Calculated properties

We ran transition-state theory on r²SCAN+rVV10 on the reaction MoCl5 → MoCl4* + Cl* at a full inhibitor layer of butanethiol (bound by BuSH → C4H9S* + ½ H2; 5.3 per nm²) on W(110) surface covered by half a monolayer of oxygen on triply coordinated sites in a (2×1) pattern (in-plane cell area 1.70 nm², pressure of the gas 10 Pa) (remark: not checked against measurements; a higher saddle may lie on the way; a product has no bond to the surface, and might desorb; an inhibitor lifts off the surface, over an unknown barrier; an unconfirmed saddle; each molecule is taken to wait as the bound ion; includes a rearrangement of the surface; the adsorbed precursor is ionized, so this holds only at about one per cell; the inhibitors move aside, over an unknown barrier; the product can fall back, so it assumes a further step that takes 1 s; with estimated vibrations) and found that its log10 of net reaction events per site per second at 250 °C, disregarding competing reactions is -8.6, its log10 of net reaction events per site per second at 400 °C, disregarding competing reactions is -8.3 and its log10 of net reaction events per site per second at 550 °C, disregarding competing reactions is -9.3.
We ran transition-state theory on rev-vdW-DF2//r²SCAN+rVV10 on H2 adsorbed on methylated amorphous SiO2 (a model of SiOCH), with 2.8 Si-CH3 and 1.4 OH per nm², carrying the product of O-H* + Ru(EtCp)(NC4H4) → O-Ru(EtCp)* + pyrrole (slab cell with a surface area of 1.45 nm²) (remark: not checked against measurements; one patch of a glass that a learned potential made; the reference surface relaxed to a lower form; the slab may have a lower form) and found that its Arrhenius E_a for molecular desorption at 250 °C is 0.37 eV, its log10 of the rate coefficient for molecular desorption in s⁻¹ at 150 °C is 10.8, its log10 of the rate coefficient for molecular desorption in s⁻¹ at 250 °C is 11.7, its log10 of the rate coefficient for molecular desorption in s⁻¹ at 350 °C is 12.2 and its log10 of the rate coefficient for molecular desorption in s⁻¹ at 450 °C is 12.6.
We ran transition-state theory on optB88-vdW//r²SCAN+rVV10 on the reaction Ru(PhEt)(Et-chd) → Ru(PhEt)* + Et-chd (Ru(PhEt)(Et-chd) = (1-ethyl-1,4-cyclohexadiene)(ethylbenzene)ruthenium) on bare a-HfO2 (in-plane cell area 1.19 nm², pressure of the gas 10 Pa) (remark: r2SCAN+rVV10 missed its lab check on sticking probabilities; a lower path may exist; crowded by its periodic images; one patch of a glass that a learned potential made) and found that its log10 of net reaction events per site per second at 150 °C, disregarding competing reactions is -2.1, its log10 of net reaction events per site per second at 250 °C, disregarding competing reactions is 1.1, its log10 of net reaction events per site per second at 350 °C, disregarding competing reactions is 1.9 and its log10 of net reaction events per site per second at 450 °C, disregarding competing reactions is 1.8.
When the reaction C4H7O* + H2O → butanal + OH* at a full inhibitor layer of butanal (bound by butanal → C4H7O* + ½ H2; 5.6 per nm²) on clean TiN (100) facet (in-plane cell area 1.78 nm², pressure of the gas 10 Pa) is calculated with transition-state theory on rev-vdW-DF2//r²SCAN+rVV10 (remark: r2SCAN+rVV10 missed its lab check on layers' densities and losses; includes a rearrangement of the surface; other bonds change too; the loss may only thin the layer), the log10 of net reaction events per site per second at 150 °C, disregarding competing reactions is 4.7, the log10 of net reaction events per site per second at 250 °C, disregarding competing reactions is 4.4, the log10 of net reaction events per site per second at 350 °C, disregarding competing reactions is 4.1 and the log10 of net reaction events per site per second at 450 °C, disregarding competing reactions is 3.8.
We ran transition-state theory on optB88-vdW//r²SCAN+rVV10 on diethylzinc adsorbed on a full inhibitor layer of (dimethylamino)trimethylsilane (bound by SiMe3(NMe2) + H* → SiC3H9* + C2H7N; 2.7 per nm²) on a-Al2O3 (7.2 OH/nm²) (in-plane cell area 1.11 nm², pressure of the gas 10 Pa) (remark: not checked against measurements; one patch of a glass that a learned potential made; the slab has a lower form; with estimated vibrations) and found that its log10(equilibrium coverage) of the molecularly adsorbed species at 250 °C, as a fraction of sites and with reactions neglected is -5.3.
When MoO2Cl2 adsorbed on a full inhibitor layer of butanethiol (bound by BuSH → C4H9S* + H*; 4.4 per nm²), less one molecule per cell, on pristine NiSi(010) in the Pnma setting, where b is the smallest lattice parameter (in-plane cell area 1.13 nm², pressure of the gas 10 Pa) is calculated with transition-state theory on rev-vdW-DF2//r²SCAN+rVV10 (remark: not checked against measurements; it binds more strongly between the inhibitors; the reference layer relaxed to a lower form; the slab has a lower form; with estimated vibrations), the log10(equilibrium coverage) of the molecularly adsorbed species at 400 °C, as a fraction of sites and with reactions neglected is -9.0.
We ran r²SCAN+rVV10 on the reaction [C12H28NSi]* + HfCp(NMe2)3 → NMe2* + [C12H28NSi]Hf(C5H5)(NMe2)2* (HfCp(NMe2)3 = (cyclopentadienyl)tris(dimethylamido)hafnium) at a full inhibitor layer of (dimethylamino)dimethyl(octyl)silane (bound by SiMe2(nOct)(NMe2) → SiC12H28N* + ½ H2; 1.3 per nm²) on bare Cu(111) (1.48 nm² cell) (remark: not checked against measurements) and found that its transition-state energy relative to the separated reactants is 1.77 eV, its surface reaction barrier starting from the adsorbed state is 2.54 eV and its adsorbed-product state energy with respect to the isolated reactants is 0.65 eV.
When the reaction MoF6 → MoF5* + F* on hydroxylated hexagonal La2O3(0001), with 10.0 OH per nm² (1.20 nm² cell, gas at 10 Pa) is calculated with transition-state theory on r²SCAN+rVV10 (remark: this method missed its lab check on sticking probabilities; includes a surface proton's move; other bonds change too; the product can fall back, so it assumes a further step that takes 1 s; the slab has a lower form; the surface has many forms, and lower ones may exist), the log10 of net reaction events per site per second at 150 °C, disregarding competing reactions is -0.3, the log10 of net reaction events per site per second at 250 °C, disregarding competing reactions is 0.4, the log10 of net reaction events per site per second at 350 °C, disregarding competing reactions is 0.9 and the log10 of net reaction events per site per second at 450 °C, disregarding competing reactions is 1.3.
When the reaction N-H* + Hf(NMe2)4 → N-Hf(NMe2)3* + HNMe2 (Hf(NMe2)4 = tetrakis(dimethylamido)hafnium) at a full inhibitor layer of 1,2-ethanedithiol (bound by ethanedithiol + NH2* → C2H5S2* + NH3; 3.4 per nm²), less one molecule per cell, on a-Si3N4 with an areal density of 4.3 per nm² for NH2 and 4.3 per nm² for NH (in-plane cell area 1.16 nm², pressure of the gas 10 Pa) is calculated with transition-state theory on r²SCAN+rVV10 (remark: not checked against measurements; its edge-sharing tetrahedra may be unusually reactive; one patch of a glass that a learned potential made; the reference layer relaxed to a lower form; the slab has a lower form; with estimated vibrations), the log10 of net reaction events per site per second at 150 °C, disregarding competing reactions is -19.7, the log10 of net reaction events per site per second at 250 °C, disregarding competing reactions is -17.2 and the log10 of net reaction events per site per second at 350 °C, disregarding competing reactions is -15.5.
We ran optB88-vdW//r²SCAN+rVV10 on the reaction [C3H5O]* + HfCl4 → Cl* + [C3H5O]HfCl3* at a full inhibitor layer of acetone (bound by acetone → C3H5O* + ½ H2; 4.4 per nm²) on clean (0001) surface of ruthenium (slab cell with a surface area of 1.57 nm²) (remark: not checked against measurements) and found that its adsorbed-product state energy with respect to the isolated reactants is -1.10 eV.
When H2O adsorbed on a full inhibitor layer of aniline (bound by aniline + OH* → C6H6N* + H2O; 3.8 per nm²) on disordered RuO2 layer on Ru(0001), with 3.8 OH per nm² (a model of ruthenium's native oxide) (1.57 nm² cell) is calculated with rev-vdW-DF2//r²SCAN+rVV10 (remark: r2SCAN+rVV10 missed its lab check on layers' densities and losses; its electronic state is in doubt; one patch of a glass that a learned potential made), the non-dissociative adsorption energy (negative if bound) is -1.01 eV.
When H2 adsorbed on Si(100)-(2×1), with one H on each dimer atom, carrying the product of MoOCl4 → MoOCl3* + Cl* (opening one of the surface's Si-Si bonds) (slab cell with a surface area of 1.18 nm²) is calculated with r²SCAN+rVV10 (remark: the precursor's own reaction is doubtful), the closest H···Cl contact, H of the molecule to Cl of the surface is 3.10 Å.
When the reaction MoF6 → MoF6* (between the inhibitors) at a full inhibitor layer of butanal (bound by butanal → C4H7O* + ½ H2; 5.9 per nm²), less one molecule per cell, on clean (110) surface of molybdenum (in-plane cell area 1.54 nm², pressure of the gas 10 Pa) is calculated with transition-state theory on optB88-vdW//r²SCAN+rVV10 (remark: not checked against measurements; from a constrained structure, not a true saddle; other bonds change too; the adsorbed precursor is ionized, so this holds only at about one per cell; the top may be a constrained point on the way into the layer; with estimated vibrations), the log10 of net reaction events per site per second at 250 °C, disregarding competing reactions is 4.2, the log10 of net reaction events per site per second at 400 °C, disregarding competing reactions is 4.1 and the log10 of net reaction events per site per second at 550 °C, disregarding competing reactions is 3.1.
When the reaction pyridine → C5H4N* + H* (by C-H scission, on the surface's metal atoms) on bare cubic-phase TaN(100) with a distortion (in-plane cell area 1.54 nm², pressure of the gas 10 Pa) is calculated with transition-state theory on rev-vdW-DF2//r²SCAN+rVV10 (remark: this method missed its lab check on sticking probabilities; a structure isn't fully relaxed; assumes that the H is carried off; its electronic state is in doubt; the ideal slab's distortion is peculiar to this cell), the log10 of net reaction events per site per second at 150 °C, disregarding competing reactions is -0.1, the log10 of net reaction events per site per second at 250 °C, disregarding competing reactions is 2.6, the log10 of net reaction events per site per second at 350 °C, disregarding competing reactions is 4.1 and the log10 of net reaction events per site per second at 450 °C, disregarding competing reactions is 4.3.
We ran transition-state theory on optB88-vdW//r²SCAN+rVV10 on MoO2Cl2 adsorbed on H/Ge(100)-(2×1) at one H per dimer atom (in-plane cell area 1.28 nm², pressure of the gas 10 Pa) (remark: not checked against measurements) and found that its log10(equilibrium coverage) of the molecularly adsorbed species at 250 °C, as a fraction of sites and with reactions neglected is -8.2.
We ran HSE06-D3(BJ)//r²SCAN+rVV10 on the reaction O-H* + MoO2(acac)2 → O-MoO(OH)(acac)2* (MoO2(acac)2 = bis(acetylacetonato)dioxomolybdenum) on hydroxylated m-ZrO2(-111) with 4.5 bridging OH/nm² (slab cell with a surface area of 1.33 nm²) (remark: r2SCAN+rVV10 missed its lab check on barriers; crowded by its periodic images) and found that its transition-state energy relative to the separated reactants is -0.63 eV.
When the reaction O-H* + Ru(PhEt)(Et-chd) → O-Ru(PhEt)(Et-chd·H)* (Ru(PhEt)(Et-chd) = (1-ethyl-1,4-cyclohexadiene)(ethylbenzene)ruthenium) on a-Ta2O5 (4.7 OH/nm²) (in-plane cell area 1.27 nm², pressure of the gas 10 Pa) is calculated with transition-state theory on r²SCAN+rVV10 (remark: this method missed its lab check on sticking probabilities; a lower path may exist; a structure isn't fully relaxed; one patch of a glass that a learned potential made; the path runs on past a lower product; the product can fall back, so it assumes a further step that takes 1 s; the slab has a lower form), the log10 of net reaction events per site per second at 150 °C, disregarding competing reactions is -7.5, the log10 of net reaction events per site per second at 250 °C, disregarding competing reactions is -7.8, the log10 of net reaction events per site per second at 350 °C, disregarding competing reactions is -9.2 and the log10 of net reaction events per site per second at 450 °C, disregarding competing reactions is -10.2.